sinoite (Si2N2O), diffusion of interstitial nickel, path: the lowest for long-range travel along one line, charge +1 by PBEsol (remark: a rival form or path lies close; the supercell may bias an open shell's anisotropy; not checked against measurements) → slope of the migration barrier with tensile biaxial strain in the (001) plane -62 meV/%, slope of the migration barrier with tensile strain under uniaxial stress along [100] 11 meV/%
wurtzite ZnO, diffusion of interstitial nickel, path: the lowest for long-range travel within one plane, charge +2 by PBEsol (remark: a rival form or path lies close; the supercell may bias an open shell's anisotropy; a doubtful electronic state; not checked against measurements) → slope of the migration barrier with tensile biaxial strain in the (001) plane -18 meV/%, slope of the migration barrier with tensile strain under uniaxial stress along [100] (minimum over orientations) -20 meV/%, slope of the migration barrier with tensile strain under uniaxial stress along [100] (maximum over orientations) 10 meV/%